Calculated properties

With r2SCAN, we obtain for ZnCdTe2 (space group P-4m2) (remark: doubtful: it includes the strain energy of another functional's geometry) a ΔE_mix vs. F-43m ZnTe and F-43m CdTe of 12.55 meV/atom.